cation–anion co-doped tetragonal ZrO$_2$ (P42/nmc) with Al on 3.12% of cation sites and H on 1.56% of anion sites, zero pressure, one Zr$_{31}$AlO$_{63}$H SQS
functional: r2SCAN+rVV10
remark: not checked against measurements
min(a$_{pc}$, b$_{pc}$, c$_{pc}$): 5.070 angstrom
median of the three pseudocubic lattice parameters: 5.070 angstrom
longest pseudocubic lattice parameter: 5.191 angstrom

Al$_2$Au (Fm-3m), potassium diffusing by the vacancy mechanism, Al-site substitutional–vacancy pair, vacancy also on the Al site
functional: RPBE on r2SCAN geometries
remark: not checked against measurements; may not be converged with the cell's size
solute–vacancy binding energy (positive = attractive): 1.34 eV

antiferrodistortive O$_3$SrTi, molybdenum-for-titanium substitution (Mo$_{Ti}$), total magnetic moment 0 μB for q = +2 and 1 μB for q = +1
functional: DFT (r2SCAN)
remark: depends on the cell's size; may include a distortion of the host itself; such energies were too low in their lab check
vertical defect-to-conduction-band transition energy, initial charge +1: 1.07 eV
vertical optical emission energy, defect to valence band, charge +1 before capture: 1.23 eV

α-OSn (P4/nmm), nitrogen-fluorine pair (N$_{O}$–F$_{O}$), C2 geometry, q = 0
functional: RPBE at r2SCAN's lattice
N–Sn separation averaged over 4 neighbours of the defect's nitrogen atom (72-site supercell, single-k-point sampling): 2.201 angstrom
F–Sn separation averaged over 2 neighbours of the defect's fluorine atom (72-site supercell, single-k-point sampling): 2.331 angstrom

In_5 cluster adsorbed on Ag(111), lowest-energy isomer identified, without surface reaction
functional: r2SCAN+rVV10
remark: this method missed its lab check; a larger cell may hold a lower, longer shape
binding energy per atom relative to isolated adatoms (positive = bound): 0.33 eV
energy to remove one atom from the cluster as an isolated adatom: 0.56 eV
E$_b$ = (E$_{slab}$ + n E$_{atom}$ − E$_{cluster}$/slab)/n: 2.74 eV
splitting energy into 3-atom + 2-atom adsorbed clusters: 0.78 eV

AbC AcB-stacked antiparallel bilayer ZnBr$_2$ of CdI$_2$ type, stacking written from the bottom layer up, anion sites capitalized
functional: rev-vdW-DF2 with spin-orbit coupling
remark: not checked against measurements
avg. ESP at upper-layer atoms minus avg. ESP at lower-layer atoms: 6.7 mV

CTi (Fm-3m), Y impurity, element-rich limits at μ$_i$ = μ$_i$(pure element) or where a vacancy formation energy reaches zero, other compounds neglected
functional: DFT (r2SCAN)
remark: this method missed its lab check; this route is in doubt
Ti-rich equilibrium activation enthalpy of diffusion via V_Ti, with its most stable site as the zero of energy: 9.56 eV
equilibrium activation energy for diffusion by the Ti vacancy mechanism, relative to its most stable site (C-rich limit): 8.76 eV

gaseous ScCl3(py)⁺, doublet, cation of: trichloro(pyridine)scandium
functional: ωB97X-D3(BJ)
charge on the Sc atom from Hirshfeld population analysis (HPA): 0.65 e
minimum Hirshfeld charge on a single Cl atom: -0.17 e
maximum Hirshfeld partial charge among the Cl atoms: 0.02 e
Hirshfeld charge on the coordinated pyridine: 0.48 e
Hirshfeld spin population on the Sc atom: 0.01
lowest Hirshfeld atomic spin density among the Cl atoms: 0.00

clean, distorted cubic TaN(100) surface, surface Ta atom (bonded to 5 N, and to N of the adsorbate; 0.6 Å below the adsorbate-free surface's top heavy atom; one of 2 alike) beside intact adsorbed SiH(NMe2)3, adsorbed at a surface density of 0.65 × 10¹⁴ per cm²
functional: r2SCAN+rVV10
remark: the thin slab distorts; the surface is metastable, as it has a lower form
distance from Ta to its nearest bonded N neighbour: 2.21 angstrom
max. Ta-N bond distance: 2.32 angstrom
d(Ta–N_ads): 2.28 angstrom

SiGe (F-43m) with Zn on 1.56% of the Si sites (3.7×10²⁰ cm⁻³), ordered alloy, periodic array of neutral dopants, at the undoped r2SCAN lattice
functional: DFT (r2SCAN)
remark: the same calculation in HSE06 missed its lab check
SOC-induced change in optical effective mass (undoped host, rigid bands, same hole concentration): 8 %

aqueous oxidation of the Si-Si bond of Si(OH)3-SiH2BH3⁻ (a cluster model of boron-doped silicon) by peracetic acid, +3 explicit H2O, 1 M etchant, 1-step oxidation, alternative to the lowest route found
functional: LC-ωPBE-D3(BJ)/SMD//B3LYP-D4
remark: this method missed its lab check
ΔG‡ at 25 °C (maximum rise in G from the reactants or any prior minimum): 108.1 kJ mol⁻¹

AlP (F-43m), Mg_Al at the P core of the 30° Shockley partial dislocation, Burgers vector 1/6⟨112⟩, line along ⟨110⟩, glide plane (111), core structure: glide set, with its core atoms paired along the line, one defect per 15.5 Å of line
functional: DFT (r2SCAN)
remark: this method missed its lab check in Si; includes the potential of a charged line, which depends on the cell
defect–dislocation binding energy at E$_F$ = E$_V$ + 1.04 eV, positive for attraction: 0.64 eV
defect–dislocation binding energy at E$_F$ = E$_V$ + 1.38 eV, positive for attraction: 0.64 eV

wurtzite BeO (P63mc), B on Be's site next to a vacancy of O, charge +1, atom: B with 3 O at 1.53 Å, part of the defect
functional: DFT (r2SCAN)
B Bader charge q (ground state): 0.99 e

a-InGaO (In:Ga = 1:5), O atom (bonded to 2 In and 1 Ga; 3.21 Å from the defect) at interstitial H (charge +1; as a hydroxyl; nearest metals Ga at 2.5 Å, In at 2.6 Å, Ga at 2.6 Å, In at 2.6 Å and Ga at 2.7 Å)
functional: DFT (r2SCAN)
remark: not checked against measurements; a learned potential made the glass; without the cell's charged background, about 0.2 eV higher per unit of positive charge; with the core hole its sign may differ
initial-state ΔBE(O 1s) vs. the O mean in the defect-free film: -0.63 eV
initial-state oxygen 1s core-electron binding energy minus that of the same atom without the defect: 0.28 eV

amorphous phase of In-Ga-Zn-O with 5:1:6 cation stoichiometry, O atom (bonded to 3 In at 2.05 to 2.16 Å), quenched, defect-free, sample ID 5
functional: HSE06 on r2SCAN geometries
remark: such values missed their lab check; a learned potential made the glass
C_Q(¹⁷O): 5.95 MHz

*CHNCH → *CHNC + *H over Pt(111)
functional: harmonic transition-state theory on optB88-vdW//rev-vdW-DF2
remark: the same calculation in rev-vdW-DF2 missed its lab check on barriers
log10(k$_1$/s⁻¹), forward step, T = 200 °C: 4.0
log10(k$_1$/s⁻¹), forward step, T = 300 °C: 5.6
log10(k$_1$/s⁻¹), forward step, T = 400 °C: 6.8
log₁₀(k_−1/s⁻¹), reverse step, per site with θ = 1 for each reacting adsorbate, T = 300 °C: 6.9